DFT results

According to r²SCAN+rVV10, orthorhombic KLa2CuS4 (space group Cmcm, orthorhombic) has an electric field gradient V_zz at K of 0.61 ×10²¹ V/m², an asymmetry parameter of the electric field gradient at K of 0.62, a magnitude of the K quadrupole coupling constant of 0.888 MHz, a highest-frequency K NQR line of 0.472 MHz, an electric field gradient V_zz at La of 1.52 ×10²¹ V/m² and an asymmetry parameter of the electric field gradient at La of 0.14.
At the r2SCAN meta-GGA level, tetragonal CrMn6SnN2 (space group P4/mmm, tetragonal) shows an electric field gradient V_zz at Cr of -5.49 ×10²¹ V/m², an asymmetry parameter of the electric field gradient at Cr of 0.76, a magnitude of the Cr quadrupole coupling constant of 19.9 MHz, a highest-frequency Cr NQR line of 10.9 MHz, an electric field gradient V_zz at Sn of -5.97 ×10²¹ V/m² and an asymmetry parameter of the electric field gradient at Sn of 0.59.
At the r2SCAN meta-GGA level, tetragonal VPd6Ga (space group P4/mmm, tetragonal) shows an electric field gradient V_zz at V of -1.99 ×10²¹ V/m², an asymmetry parameter of the electric field gradient at V of 0.00, a magnitude of the V quadrupole coupling constant of 2.50 MHz, a highest-frequency V NQR line of 0.535 MHz, an electric field gradient V_zz at Ga of 0.53 ×10²¹ V/m² and an asymmetry parameter of the electric field gradient at Ga of 0.00.
At the r²SCAN+U level, trigonal Ca3Fe3SbSi2O14 (space group P321, trigonal) shows an electric field gradient V_zz at Ca of -1.97 ×10²¹ V/m², an asymmetry parameter of the electric field gradient at Ca of 0.84, a magnitude of the Ca quadrupole coupling constant of 1.94 MHz, a highest-frequency Ca NQR line of 0.385 MHz, an electric field gradient V_zz at Fe of -5.76 ×10²¹ V/m² and an asymmetry parameter of the electric field gradient at Fe of 0.40.